First-principles data

In2V3Ta3 (#107) by DFT (PBEsol) => volume 16.8 Å³/atom
CuPt2Ta (#123) by DFT (PBEsol) => volume 14.6 Å³/atom